Simulation summary

Crystal & Functional & Remark & out-of-plane migration barrier through the layer, starting at the deepest site [eV] \\
\hline
Rh adatom on a free-standing 1T-ZrS2 monolayer with a nearest-neighbour S divacancy across the layer, one vacancy in the top and one in the bottom face & r²SCAN+rVV10 & not checked against measurements; the empty opening is metastable; assumes that the spin changes freely; leaving the opening costs more & 1.33 \\
W single atom + V_S(top) in free-standing 1H-TaS2 monolayer & RPBE on rev-vdW-DF2 geometries & not checked against measurements & 2.05 \\